Calculated properties

Task: estimate the transition-state theory on r2SCAN+rVV10 result for one HF molecule in amorphous GeS2 (at one cell's bottleneck, centred 2.71 Å from the nearest atom of the undisturbed glass, closest contact H to S 2.42 Å) (remark: not checked against measurements; a learned potential made the glass; uncertain by an order of magnitude or more; a real film may be far more permeable).
Answer: log10 of that cell's dilute-gas permeability in mol/(m s Pa) at 200 °C -12.8 and log10 of that cell's dilute-gas permeability in mol/(m s Pa) at 400 °C -13.0

Task: estimate the transition-state theory on rev-vdW-DF2 on r2SCAN+rVV10 geometries result for one H2O molecule in amorphous TiSi2O6 (remark: not checked against measurements; a learned potential made the glass; uncertain by an order of magnitude or more; a real film may be far more permeable; in some cells one of the path's saddles is unconfirmed, so the barrier may be too low, or a lower path may be missing).
Answer: log10 permeability in mol/(m s Pa) at 200 °C (dilute-gas limit, median of 5 cells) -19.4, log10 permeability in mol/(m s Pa) at 400 °C (dilute-gas limit, median of 5 cells) -18.3 and log10 permeability in mol/(m s Pa) at 900 °C (dilute-gas limit, median of 5 cells) -16.9

Task: estimate the transition-state theory on r2SCAN+rVV10 result for one Ar atom in amorphous SnO2 (at one cell's bottleneck, in a ring of 5 Sn and 5 O atoms, centred 1.46 Å from the nearest atom of the undisturbed glass, closest contact Ar to O 2.46 Å) (remark: not checked against measurements; a learned potential made the glass; bonds of the glass change; uncertain by an order of magnitude or more; a real film may be far more permeable).
Answer: log10 of that cell's dilute-gas permeability in mol/(m s Pa) at 25 °C -82.0, log10 of that cell's dilute-gas permeability in mol/(m s Pa) at 200 °C -57.0 and log10 of that cell's dilute-gas permeability in mol/(m s Pa) at 400 °C -44.3

Q: What does transition-state theory on rev-vdW-DF2 on r2SCAN+rVV10 geometries give for one H2O molecule in a-Hf2Si2O5N2 (remark: not checked against measurements; a learned potential made the glass; for the intact gas, which may also react with the glass; may be too low, as a cell with no path isn't counted; uncertain by an order of magnitude or more; a real film may be far more permeable; in some cells the gas reacts beyond the saddle, or a lower path may be missing)?
A: The log10 permeability in mol/(m s Pa) at 200 °C (dilute-gas limit, median of 4 cells) is -37.1, the log10 permeability in mol/(m s Pa) at 400 °C (dilute-gas limit, median of 4 cells) is -30.9 and the log10 permeability in mol/(m s Pa) at 900 °C (dilute-gas limit, median of 4 cells) is -24.6.

Q: What does transition-state theory on r2SCAN+rVV10 give for one Ne atom in a-Y2Si2O7 (at one cell's bottleneck, in a ring of 2 Y, 2 Si and 4 O atoms, centred 1.51 Å from the nearest atom of the undisturbed glass, closest contact Ne to O 2.22 Å) (remark: not checked against measurements; a learned potential made the glass; bonds of the glass change; uncertain by an order of magnitude or more; a real film may be far more permeable)?
A: The log10 of that cell's dilute-gas permeability in mol/(m s Pa) at 25 °C is -46.9, the log10 of that cell's dilute-gas permeability in mol/(m s Pa) at 200 °C is -34.7, the log10 of that cell's dilute-gas permeability in mol/(m s Pa) at 400 °C is -28.5 and the log10 of that cell's dilute-gas permeability in mol/(m s Pa) at 900 °C is -22.2.

Task: estimate the transition-state theory on r2SCAN+rVV10 result for one H2O molecule in a-GeSe (at one cell's bottleneck, centred 1.98 Å from the nearest atom of the undisturbed glass, closest contact H to Se 2.06 Å) (remark: not checked against measurements; a learned potential made the glass; may hold only below about 10^4 Pa; a lower path may be missing; uncertain by an order of magnitude or more; a real film may be far more permeable).
Answer: log10 of that cell's dilute-gas permeability in mol/(m s Pa) at 25 °C -26.6

Task: estimate the transition-state theory on r2SCAN on r2SCAN+rVV10 geometries result for one Cl2 molecule in normal-density SiO2 continuous random network generated by bond switching (remark: not checked against measurements; the glass is a bond-switching model; uncertain by an order of magnitude or more; a real film may be far more permeable).
Answer: log10 permeability in mol/(m s Pa) at 200 °C (dilute-gas limit, median of 5 cells) -38.0, log10 permeability in mol/(m s Pa) at 400 °C (dilute-gas limit, median of 5 cells) -31.4 and log10 permeability in mol/(m s Pa) at 900 °C (dilute-gas limit, median of 5 cells) -24.6

Task: estimate the transition-state theory on r2SCAN+rVV10 result for one NO molecule in Si28B24N54C8H10 model of amorphous SiBCN with 8 at.% hydrogen (at one cell's bottleneck, in a ring of 2 Si, 5 B, 2 C and 5 N atoms, centred 1.23 Å from the nearest atom of the undisturbed glass, closest contact O to H 1.81 Å) (remark: not checked against measurements; the glass is a bond-switching model; the search can miss sites where the gas takes an electron or reacts; may hold only below about 10^4 Pa; for the intact gas, which may also react with the glass; uncertain by an order of magnitude or more; a real film may be far more permeable).
Answer: log10 of that cell's dilute-gas permeability in mol/(m s Pa) at 25 °C -39.9

Task: estimate the transition-state theory on rev-vdW-DF2 on r2SCAN+rVV10 geometries result for one N2 molecule in a-Sc2O3 (remark: not checked against measurements; a learned potential made the glass; for the intact gas, which may also react with the glass; uncertain by an order of magnitude or more; a real film may be far more permeable; in some cells a lower path may be missing, or the gas is partly an ion, which semilocal DFT favours, or one of the path's saddles is unconfirmed, so the barrier may be too low).
Answer: log10 permeability in mol/(m s Pa) at 25 °C (dilute-gas limit, median of 5 cells) -86.7, log10 permeability in mol/(m s Pa) at 200 °C (dilute-gas limit, median of 5 cells) -60.5 and log10 permeability in mol/(m s Pa) at 400 °C (dilute-gas limit, median of 5 cells) -47.2

Task: estimate the transition-state theory on r2SCAN+rVV10 result for one Ar atom in amorphous HfAl2O5 (at one cell's bottleneck, in a ring of 4 Al, 2 Hf and 6 O atoms, centred 1.37 Å from the nearest atom of the undisturbed glass, closest contact Ar to Al 2.30 Å) (remark: not checked against measurements; a learned potential made the glass; bonds of the glass change; the top is approximate, as no saddle converged; uncertain by an order of magnitude or more; a real film may be far more permeable).
Answer: log10 of that cell's dilute-gas permeability in mol/(m s Pa) at 25 °C -103.4, log10 of that cell's dilute-gas permeability in mol/(m s Pa) at 200 °C -70.5 and log10 of that cell's dilute-gas permeability in mol/(m s Pa) at 400 °C -53.8

Q: What does transition-state theory on r2SCAN+rVV10 give for one He atom in amorphous MgSiO3 (at one cell's bottleneck, in a ring of 3 Mg, 1 Si and 4 O atoms, centred 2.02 Å from the nearest atom of the undisturbed glass, closest contact He to O 2.15 Å) (remark: not checked against measurements; a learned potential made the glass; uncertain by an order of magnitude or more; a real film may be far more permeable)?
A: The log10 of that cell's dilute-gas permeability in mol/(m s Pa) at 25 °C is -26.6, the log10 of that cell's dilute-gas permeability in mol/(m s Pa) at 200 °C is -21.6, the log10 of that cell's dilute-gas permeability in mol/(m s Pa) at 400 °C is -19.0 and the log10 of that cell's dilute-gas permeability in mol/(m s Pa) at 900 °C is -16.4.

Task: estimate the transition-state theory on rev-vdW-DF2 on r2SCAN+rVV10 geometries result for one He atom in silicon-rich hydrogenated amorphous silicon nitride (SiN:H) with 13% H (modelled as Si52N56H16) (remark: not checked against measurements; the glass is a bond-switching model; uncertain by an order of magnitude or more; a real film may be far more permeable).
Answer: log10 permeability in mol/(m s Pa) at 25 °C (dilute-gas limit, median of 5 cells) -36.2, log10 permeability in mol/(m s Pa) at 200 °C (dilute-gas limit, median of 5 cells) -27.8 and log10 permeability in mol/(m s Pa) at 400 °C (dilute-gas limit, median of 5 cells) -23.6